Computed values

compound  symmetry  method  result
La2Cd3Sn3 intermetallic  Pmmm, no. 47  r2SCAN  resistivity times mean free path along worst axis 16.6 ×10⁻¹⁶ Ω m²
K2MoI4O14  C2/c, no. 15  r2SCAN  calculated least direct gap with spin-orbit coupling 3.48 eV